Within r2SCAN with half a core hole, an O atom (neighbours Zn at 1.84 Å (which has 3 O), In at 2.09 Å (6 O), In at 2.11 Å (6 O); 3.0 Å from the defect) at an O vacancy (charge 0; the missing O was bonded to 1 In, 1 Ga and 2 Zn; nearest metals Ga at 1.7 Å, In at 1.8 Å, Zn at 2.5 Å, Zn at 2.6 Å and Ga at 3.4 Å) in amorphous InGaZnO4 (cooled at 270 K/ps) (1 eV broadening, energy scale calibrated to ZnO's measured peak) (remark: such values missed their lab check; a learned potential made the glass) is found to have a rising-edge energy at 0.25 Mb in the O K-edge absorption spectrum of 531.37 eV, an E_centroid (O K-edge XAS, 528–548 eV) of 538.55 eV, an O K-edge XANES peak energy (peak 1 of 3) of 533.4 eV, an O K-edge absorption peak energy (2nd of 3 peaks) of 536.2 eV and an oxygen K-edge NEXAFS peak position (3rd peak out of 3) of 540.5 eV.